Calculated properties

GGA-PBEsol gives Mn on Al's site in Al3Sc (Pm-3m) (remark: not checked against measurements) a formation energy relative to the most stable Mn site in the extreme Al-rich limit, where a native defect has zero formation energy of 1.23 eV, a formation energy relative to the most stable Mn site in the extreme Sc-rich limit, where a native defect has zero formation energy of 0.00 eV and an E_f − E_f,min for Mn sites at mid-range chemical potentials of 0.00 eV.